DFT results

MnFe [P-3m1]
functional: RPA@PBEsol
remark: doubtful: it includes the strain energy of another functional's geometry
formation energy: 0.20 eV per atom

InGa$_{4}$PAs$_{4}$ [R3m]
functional: r2SCAN-L
remark: doubtful: it includes the strain energy of another functional's geometry
formation energy: -0.39 eV per atom

NiAu5 [P2/m]
functional: MACE-MPA-0 (machine-learned potential)
formation energy: 0.06 eV per atom

Ag2CuAl [P4/mmm]
functional: PET-OMat-S (machine-learned potential)
formation energy: -0.04 eV per atom

Cu2InBi [Pmm2]
functional: DFT-LDA
formation energy: 0.27 eV per atom

calcium titanium ruthenium oxide Ca$_{4}$TiRuO$_{8}$ [Cmmm]
functional: MACE-MPA-0 (machine-learned potential)
formation energy: -2.72 eV per atom

ruthenium cobalt nickel silicide RuCoNi$_{2}$Si$_{8}$ [R$\bar{3}$m]
functional: BEEF-vdW
remark: doubtful: it includes the strain energy of another functional's geometry
formation energy: -0.31 eV per atom

Be$_{2}$SnGeBi$_{4}$ [I$\bar{4}$]
functional: HSE06 hybrid DFT
remark: doubtful: it includes the strain energy of another functional's geometry
formation energy: 0.19 eV per atom

Pb$_{4}$CGe$_{3}$ [P3m1]
functional: r2SCAN meta-GGA
formation energy: 0.56 eV per atom

Mg$_{2}$GeSe$_{4}$ [Fd$\bar{3}$m]
functional: HSE06 hybrid DFT
formation energy: -0.84 eV per atom

Sr5La [P4/mmm]
functional: DFT (PBEsol)
formation energy: 0.07 eV per atom

Ta3Sb [Pm-3n]
functional: LAK
formation energy: -0.13 eV per atom

Ba$_{4}$PtOI$_{2}$ [P2/m]
functional: r2SCAN meta-GGA
formation energy: -1.76 eV per atom

In$_{6}$N$_{2}$P$_{3}$As [P3m1]
functional: r2SCAN meta-GGA
formation energy: -0.11 eV per atom

TeAsBr [P3m1]
functional: rev-vdW-DF2
formation energy: -0.37 eV per atom

IrNi$_{3}$Pt$_{6}$Al$_{2}$ intermetallic [P3m1]
functional: PET-OMat-S (machine-learned potential)
formation energy: -0.25 eV per atom